Pd8AgGa2 (C2/m) | r²SCAN | mean Bader charge on palladium atoms: -0.20 e | mean Bader charge on silver atoms: 0.12 e | mean Bader charge on gallium atoms: 0.73 e